Calculated properties

BaTi5O11 (barium pentatitanate) (P2_1/c) by DD-r²SCANH with spin-orbit coupling => DD-r²SCANH direct–fundamental gap difference E_g,dir − E_g 0.00 eV
nordenskiöldine (CaSnB2O6) by DD-r²SCANH with spin-orbit coupling => DD-r²SCANH direct–fundamental gap difference E_g,dir − E_g 0.36 eV
ilmenite-type ZnGeO3 (R-3) by DD-r²SCANH with spin-orbit coupling => DD-r²SCANH direct–fundamental gap difference E_g,dir − E_g 0.19 eV
phenakite-type lithium selenate by DD-r²SCANH with spin-orbit coupling => DD-r²SCANH direct–fundamental gap difference E_g,dir − E_g 0.05 eV